Computed values

aqueous-phase Ge–H bond breaking induced by OH⁻ in the Ge(GeH₃)₂(SiH₃)–H cluster representing SiGe, explicit solvation by 3 extra waters, 1 molar etchant, direct channel, not via an adduct by ωB97M-V/SMD//B3LYP-D4 (remark: this method missed its lab check; ωB97M-V's barriers for Ge and SiGe are far above those from measured etch rates) → Gibbs energy barrier at 25 °C (largest rise from the reactants or any minimum reached first) 124.3 kJ/mol, log10 of the Eyring rate per bond in s⁻¹ (25 °C, 1 mol/L of etchant) -9.0, log10 of the second-order Eyring rate constant per bond in L mol⁻¹ s⁻¹ (25 °C, dilute limit) -9.0
the aqueous cleavage of the Si-Cl bond of SiH(SiH3)2-Cl (a cluster model of silicon after a halogen's etch) by water (helped by HF), 3 further explicit waters, etchant at 1 mol/L, associative path by DLPNO-CCSD(T)/CBS//B3LYP-D4 plus ωB97M-V/SMD solvation (remark: this method missed its lab check; rough, as its top isn't a saddle) → Gibbs energy barrier at 25 °C (largest rise from the reactants or any minimum reached first) 48.9 kJ/mol, log10 of the Eyring rate per bond in s⁻¹ (25 °C, 1 mol/L of etchant) 4.2
Si–O scission by OH⁻(aq) at the Si(OH)₂-O linkage of the ring cluster Si(OH)₂O(SiH₂O) representing strained SiO₂, 3 additional explicit waters, etchant concentration 1 mol/L, associative mechanism, alternative to the lowest-energy path located by r2SCAN-D4/SMD//B3LYP-D4 (remark: this method missed its lab check) → Gibbs energy barrier at 25 °C (largest rise from the reactants or any minimum reached first) 38.7 kJ/mol
the aqueous cleavage of the Ge-O bond of GeCl2(OH)-OGeH3 (a cluster model of GeO2) by acid hydrolysis with H3O⁺, 3 further explicit waters, etchant at 1 mol/L, associative path by r2SCAN-D4/SMD//B3LYP-D4 (remark: this method missed its lab check) → Gibbs energy barrier at 25 °C (largest rise from the reactants or any minimum reached first) 55.0 kJ/mol, log10 of the Eyring rate per bond in s⁻¹ (25 °C, 1 mol/L of etchant) 3.2
aqueous Si(OH)₃-OSiH₃ + F⁻ reaction (Si–O cleavage, SiO₂ cluster model), 6 added explicit waters, c(etchant) = 1 mol/L, along the associative path by LC-ωPBE-D3(BJ)/SMD//B3LYP-D4 (remark: this method missed its lab check) → Gibbs energy barrier at 25 °C (largest rise from the reactants or any minimum reached first) 66.4 kJ/mol, log10 of the Eyring rate per bond in s⁻¹ (25 °C, 1 mol/L of etchant) 1.2
the aqueous cleavage of the Si-Ge bond of SiH(OH)2-GeH3 (a cluster model of SiGe) by water, 3 further explicit waters, in pure water, associative path by ωB97M-V/SMD//B3LYP-D4 (remark: this method missed its lab check; a lower path may exist; ωB97M-V's barriers for Ge and SiGe are far above those from measured etch rates) → Gibbs energy barrier at 25 °C (largest rise from the reactants or any minimum reached first) 74.4 kJ/mol, log10 of the Eyring rate per bond in s⁻¹ (25 °C, in pure water) -0.2
the aqueous cleavage of the Si-N bond of Si(NH2)2F-NH2 (a cluster model of silicon nitride) by F⁻, 3 further explicit waters, etchant at 1 mol/L, associative path by PBE0-D3(BJ)/SMD//B3LYP-D4 (remark: this method missed its lab check; ωB97M-V's Si-N barriers are far below those from measured etch rates) → Gibbs energy barrier at 25 °C (largest rise from the reactants or any minimum reached first) 89.0 kJ/mol, log10 of the Eyring rate per bond in s⁻¹ (25 °C, 1 mol/L of etchant) -2.8
the aqueous oxidation of the Ge-H bond of Ge(GeH3)(OH)2-H (a cluster model of germanium) by H2O2, 3 further explicit waters, etchant at 1 mol/L, one-step oxidation by LC-ωPBE-D3(BJ)/SMD//B3LYP-D4 (remark: this method missed its lab check; B3LYP-D4 and ωB97M-V disagree, so the saddle may be misplaced; ωB97M-V's barriers for Ge and SiGe are far above those from measured etch rates) → Gibbs energy barrier at 25 °C (largest rise from the reactants or any minimum reached first) 188.0 kJ/mol, log10 of the Eyring rate per bond in s⁻¹ (25 °C, 1 mol/L of etchant) -20.1
aqueous-phase hydrolysis of the Al-O linkage by H₃O⁺ in the Al(OH)₂(H₂O)-OAl(OH)₂(H₂O) cluster representing Al₂O₃, with 3 extra water molecules treated explicitly, 1 mol L⁻¹ etchant, via hydrolysis by r2SCAN-D4/SMD//B3LYP-D4 (remark: this method missed its lab check; the metal has fewer neighbors than in many solids, so may react far more easily than its film; the metal may hold too few waters; ωB97M-V's barriers on metals are below measured ones; forms with a further bridge, which can be much lower, were left out) → Gibbs energy barrier at 25 °C (largest rise from the reactants or any minimum reached first) 47.7 kJ/mol, log10 of the Eyring rate per bond in s⁻¹ (25 °C, 1 mol/L of etchant) 4.4
the aqueous cleavage of the Si-C bond of Si(OH)3-CH3 (a cluster model of a low-k organosilicate) by HF with H3O⁺, 3 further explicit waters, etchant at 1 mol/L, its parts already together, an alternative to the lowest path found, dissociative path by PBE0-D3(BJ)/SMD//B3LYP-D4 (remark: this method missed its lab check) → Gibbs energy barrier at 25 °C (largest rise from the reactants or any minimum reached first) 162.1 kJ/mol
the aqueous cleavage of the B-O bond of B(OH)2-OB(OH)2 (a cluster model of B2O3) by HF with H3O⁺, 3 further explicit waters, etchant at 1 mol/L, its parts already together, associative path by PBE0-D3(BJ)/SMD//B3LYP-D4 (remark: this method missed its lab check) → Gibbs energy barrier at 25 °C (largest rise from the reactants or any minimum reached first) 52.9 kJ/mol, log10 of the Eyring rate per bond in s⁻¹ (25 °C, 1 mol/L of preassociated etchant) 3.5
aqueous cleavage of the Si-Si bond of SiH-Si under the dimer of a nine-atom cage cut from Si(100) and capped with H (a cluster model of silicon) by F⁻, explicit solvation by 3 extra waters, 1 molar etchant, direct channel, not via an adduct by ωB97M-V/SMD//B3LYP-D4 (remark: this method missed its lab check) → Gibbs energy barrier at 25 °C (largest rise from the reactants or any minimum reached first) 118.3 kJ/mol, log10 of the Eyring rate per bond in s⁻¹ (25 °C, 1 mol/L of etchant) -7.9, log10 of the second-order Eyring rate constant per bond in L mol⁻¹ s⁻¹ (25 °C, dilute limit) -7.9
HO₂⁻-mediated Ge–H bond oxidation of the SiGe model cluster Ge(SiH₃)₃–H in aqueous solution, single-step oxidation in 1 M etchant, 3 extra water molecules treated explicitly by LC-ωPBE-D3(BJ)/SMD//B3LYP-D4 (remark: this method missed its lab check; ωB97M-V's barriers for Ge and SiGe are far above those from measured etch rates) → Gibbs energy barrier at 25 °C (largest rise from the reactants or any minimum reached first) 150.6 kJ/mol, log10 of the Eyring rate per bond in s⁻¹ (25 °C, 1 mol/L of etchant) -13.6
Si–Br bond scission by OH⁻(aq) in the Si(SiH₃)₃–Br cluster representing a halogen-etched Si surface, explicit solvation by 3 extra waters, 1 molar etchant, direct channel, not via an adduct by r2SCAN-D4/SMD//B3LYP-D4 (remark: this method missed its lab check; rough, as its top isn't a saddle) → Gibbs energy barrier at 25 °C (largest rise from the reactants or any minimum reached first) 40.1 kJ/mol, log10 of the Eyring rate per bond in s⁻¹ (25 °C, 1 mol/L of etchant) 5.8
Si-N bond breaking by acid hydrolysis (H₃O⁺ in water, Si3N4 cluster model Si(NHSiH₃)(OH)₂-NHSiH₃), 3 additional explicit waters, etchant concentration 1 mol/L, associative mechanism, alternative to the lowest-energy path located by LC-ωPBE-D3(BJ)/SMD//B3LYP-D4 (remark: this method missed its lab check; ωB97M-V's Si-N barriers are far below those from measured etch rates) → Gibbs energy barrier at 25 °C (largest rise from the reactants or any minimum reached first) 50.6 kJ/mol
aqueous cleavage of the Si-C bond of Si(OH)3-CH2SiH3 (a cluster model of SiC or SiCO) by HF with H3O⁺, 3 extra explicit H2O, preassociated etchant at 1 mol/L, alternative to the lowest path found, direct route, no adduct by LC-ωPBE-D3(BJ)/SMD//B3LYP-D4 (remark: this method missed its lab check) → Gibbs energy barrier at 25 °C (largest rise from the reactants or any minimum reached first) 152.8 kJ/mol